Simulation summary

Compound; Symmetry; System; Theory; Remark; Result
m-HfO2; -; Cr at the Hf position, overall spin moment 2 μB when the defect charge is 0, 3 μB when it is -1; r²SCAN; "the host also self-traps holes; such barriers missed their lab check, and real ones can be far lower"; Marcus-theory energy barrier to hole capture, initial charge -1 0.01 eV
underdense amorphous InGaZnO4 of density 5.24 g/cm³; -; "In atom (bonded to 5 O; 3.97 Å from the defect) at an O vacancy (charge 0; the missing O was bonded to 2 In and 2 Zn; nearest metals In at 1.5 Å, Zn at 2.3 Å, In at 2.3 Å, Zn at 3.3 Å and Ga at 3.4 Å)"; r²SCAN; "not checked against measurements; a learned potential made the glass; with the core hole its sign may differ"; "initial-state ΔBE(In 1s) vs. the In mean in the defect-free film 0.00 eV; initial-state contribution to the In 1s binding energy shift, referenced to the same atom with no defect present -0.35 eV"
amorphous SiO2 with 4.1 OH per nm²; -; "reaction O-H* + Hf(MeCp)2Me2 → O-Hf(MeCp)2Me* + CH4 (Hf(MeCp)2Me2 = dimethylbis(methylcyclopentadienyl)hafnium) at a full inhibitor layer of (dimethylamino)trimethylsilane (bound by SiMe3(NMe2) + H* → SiC3H9* + C2H7N; 2.8 per nm²), less one molecule per cell,, 1.45 nm² cell"; r²SCAN+rVV10; "not checked against measurements; one patch of a glass that a learned potential made; the slab has a lower form"; "apparent barrier (transition state vs. separated reactants) 0.32 eV; surface reaction barrier starting from the adsorbed state 1.15 eV; ΔE‡ shift of the TS level by the inhibitor (inhibited − uninhibited, best site on each) 0.84 eV; reaction energy before product desorption, relative to the separated reactants -1.41 eV; overall energy change of reaction from isolated reactants to isolated products -1.91 eV"
Sn at the Σ3 (112) coherent twin (symmetric tilt about [1-10]) in bcc Mo; -; substitutional solute on the Mo site, 2.74 atoms nm⁻²; r²SCAN + Landauer transport; "this method missed its lab check on pure metals' clean boundaries; may not be converged"; "added area-specific resistance vs. the undoped boundary 0.227 fΩ m²; resistance-area product 0.887 fΩ m²; average reflection probability R 51.6 %; Landauer conductance divided by cross-sectional area 0.5810 ×10¹⁵ S/m²"
hydrogen-passivated Si(100)-2×1 surface with a single H on every dimer atom; -; "surface Si atom (bonded to 3 Si, and to Ti of the adsorbate; 0.2 Å above the adsorbate-free surface's top heavy atom) beside the adsorbed product of the step Si-H* + Ti(NMe2)4 → Si-Ti(NMe2)3* + HNMe2, surface coverage 0.85 nm⁻²"; PBEsol ΔSCF on r²SCAN+rVV10 geometries; "its lab check passed, but had no case like this; the product may have lower forms"; "binding energy E_b of the silicon 2p3/2 level with respect to the vacuum level of the surface without adsorbates (calibrated to one measured line) 103.67 eV; Si 2p3/2 chemical shift referenced to the substrate's own Si 2p3/2 line -0.32 eV"
Ru; P63/mmc; (2-1-10) slab, unreconstructed stepped surface, (10-10) terraces with closely spaced top two planes, PBEsol minimum-energy edge termination with 7-fold coordinated Ru as its least coordinated atom; GGA-PBEsol; not checked against measurements; surface energy 3.88 J/m^2
layered hexagonal phase of GaN with a lutetium cation fraction of 8.33%, constrained to stay flat; -; film constrained in plane to the (0001) net of the wurtzite phase, equibiaxial strain +3%, alloy modeled by one Ga44Lu4N48 SQS; r²SCAN; not checked against measurements; "a lattice parameter 3.325 Å; c-axis lattice parameter 4.807 Å"
the reaction CH2CCHCC* → CHCCHCC* + H* on Al/Ni-terminated NiAl(110); -; -; r²SCAN+rVV10//rev-vdW-DF2; not checked against measurements; energy of reaction with all species adsorbed separately 0.62 eV
substitutional N on the O site in amorphous Ga-Zn-O (Ga:Zn = 1:5); -; O site with original O–Zn bond lengths of 1.82, 2.05, 2.12 and 2.18 Å, E_F at the CBM, referenced to ½N2 and ½O2; HSE; "a learned potential made the glass; not checked against measurements, and a related check on crystals missed; one site in one model"; "formation energy of the defect in the +1 charge state 6.05 eV; formation energy of the defect in the -1 charge state 3.46 eV"